Simulation summary

| compound | space group | method | result |
|---|---|---|---|
| Mn2O(PO4) | P-1, no. 2 | r2SCAN+U | atomic volume 12 Å³ per atom |
| Fe3(BO3)F3 | P63/m, no. 176 | r2SCAN+U | maximum spin moment within an atomic sphere 3.41 μ_B |
| NiRhP6 | C2/m, no. 12 | DFT (r2SCAN) | site-projected magnetic moment of Ni 0.13 μ_B |
| VWIr3 | P-1, no. 2 | DFT (r2SCAN) | average V Bader charge 1.27 e; average W Bader charge 1.02 e; average Ir Bader charge -0.76 e |
| AgBi2CuSe4 | Pmn21 | r2SCAN+rVV10 | minimum Cu–Se interatomic distance 2.39 Å; minimum Ag–Se interatomic distance 2.63 Å; minimum Bi–Se interatomic distance 2.71 Å |
| La3MgC | C2/m, no. 12 | DFT (r2SCAN) | atomic volume 29 Å³ per atom |
| L21 Co2TaGa | - | DFT (r2SCAN) | compression modulus 219 GPa |
| InAl2CrSe6 | C2/c, no. 15 | hybrid DFT (HSE06) | calculated minimum direct band gap 1.63 eV |
| C14H30N2O14 | P-1, no. 2 | r2SCAN+SOC | hole-band spin splitting 0.00 meV; spin-splitting parameter α of the valence band 0.00 eV Å; conduction-band spin splitting 0.00 meV; spin-splitting coefficient α for conduction electrons 0.00 eV Å |
| AgCoPaO4 | Imma, no. 74 | r2SCAN+U | me* 1.30 m₀ |
| YMgCo2Ni2 | Imm2, no. 44 | DFT (r2SCAN) | electric field gradient Vzz at Y 0.98 ×10²¹ V/m²; ηQ(Y) 0.75; electric field gradient Vzz at Mg -0.03 ×10²¹ V/m²; electric field gradient Vzz at Co -3.43 ×10²¹ V/m²; ηQ(Co) 0.59; absolute value of the nuclear quadrupole coupling constant of cobalt 34.9 MHz |
| Zr5GaSi3 | P63/mcm, no. 193 | DFT (r2SCAN) | atomic volume 19 Å³ per atom |
| AgAu2Zn4 | P21/m, no. 11 | DFT (r2SCAN) | Ag 4d projected DOS at the Fermi level (states/eV per Ag atom) 0.031; Au 5d projected DOS at the Fermi level (states/eV per Au atom) 0.049; Zn 3d projected DOS at the Fermi level (states/eV per Zn atom) 0.005 |
| Ni3Pt | C2/m, no. 12 | DFT (r2SCAN) | site-projected magnetic moment of Pt 0.29 μ_B |
| ordered Hf0.5Zr0.5O2 | P4/nbm, no. 125 | DFT (r2SCAN) | ρ 8.35 g/cm³ |
| FrSnP | P63mc, no. 186 | DFT (r2SCAN) | r2SCAN band gap without spin-orbit coupling 0.65 eV |
| Pb5Bi2S8 | P-3m1, no. 164 | r2SCAN+rVV10 | mean Bader basin volume V_Bader of Pb 24.1 Å3; mean Bader basin volume V_Bader of Bi 23.1 Å3; mean Bader basin volume V_Bader of S 28.2 Å3 |
| ordered Cs0.4Na0.6I | C2/m, no. 12 | r2SCAN+rVV10 | calculated minimum direct band gap 4.14 eV; calculated band gap in the presence of spin-orbit coupling 3.89 eV |
| YCrOSe2 | C2/m, no. 12 | hybrid DFT (HSE06) | calculated energy band gap 0.4 eV |
| IrPt4 | R-3m | DFT (r2SCAN) | volume-normalised absorption cross-section of a small spherical particle in water over 400–700 nm 9.6 μm²/μm³; volume-normalised absorption cross-section of a small spherical particle in water over 700–1350 nm 1.6 μm²/μm³ |
| Na2CaRuCl8 | P2/m | r2SCAN+rVV10 | 4d-projected electron count per Ru site in the occupied bands 6.3; barycentre of the filled part of the Ru 4d band referenced to the valence band edge Ev -3.16 eV; 3p-projected electron count per Cl site in the occupied bands 5.5; barycentre of the filled part of the Cl 3p band referenced to the valence band edge Ev -2.11 eV |
| CsNpVBr6 | P312, no. 149 | r2SCAN+U+rVV10 shifted to the HSE06 gap | refractive index for 589 nm light polarised normal to the c axis 1.75; refractive index at 589 nm for light polarized along c 1.71 |
| CaPd4Ag8 | I4/mmm | DFT (r2SCAN) | 4d-projected electron count per Pd site in the occupied bands 9.5; occupied Pd 4d band centre relative to EF -2.38 eV; 4d-projected electron count per Ag site in the occupied bands 9.9; occupied Ag 4d band centre relative to EF -4.61 eV |
| YAu2Ga2 | I4/mmm, no. 139 | DFT (r2SCAN) | enthalpy of formation -0.6 eV atom⁻¹ |